Computed values

1. surface-bound SiF3CH3 on (210)-oriented HfSi (silicon termination, axial lengths b < c < a): rev-vdW-DF2 smallest bond length between F of the adsorbate and Hf of the surface 2.38 Å, intra-adsorbate C–H bond length 1.10 Å, intra-adsorbate C–Si bond length 1.83 Å, longest silicon-fluorine bond length in the adsorbate 1.63 Å